First-principles data

| Compound | Symmetry | System | Method | Remark | Result |
|---|---|---|---|---|---|
| FeIn2SnO6 | R3 | - | r2SCAN meta-GGA | doubtful: the run may have ended in a false, metastable or unconverged electronic or spin state | average DOS within approximately ±0.2 eV of the Fermi level 0.481 states/eV per atom; DOS spin polarization near EF -94.80 % |
| BaRhO3 | P63/mmc | - | TPSS | - | reflectance at 589 nm 19.43 %; RI at 589 nm 2.559; imaginary part of the refractive index at 589 nm 0.194; RI at 193 nm 1.569 |
| LiNbFeSn | F-43m | - | PET-OMat-S (machine-learned potential) | - | K0 139 GPa |
| Ca3AlNSb2 | Immm | - | MACE-MPA-0 (machine-learned potential) | without LO-TO splitting | ω_max(Γ) 515 cm⁻¹ |
| Nb2ZrSe4Te2 | P-3m1 | - | r2SCAN meta-GGA | - | average DOS within approximately ±0.2 eV of the Fermi level 0.532 states/eV per atom |
| Y2BiC2 | I4/mmm | - | r2SCAN meta-GGA | - | average DOS within approximately ±0.2 eV of the Fermi level 0.297 states/eV per atom |
| KBe4As3 | P4/mmm | - | PET-OMAD-S (machine-learned potential) | - | min. optical phonon freq. at Γ (imag. as negative) 82.07 cm⁻¹ |
| Sn4Si3 | R3m | biaxial ε∥ = +2%, (0001) plane | DFT-LDA | - | average DOS within approximately ±0.4 eV of the Fermi level 0.089 states/eV per atom |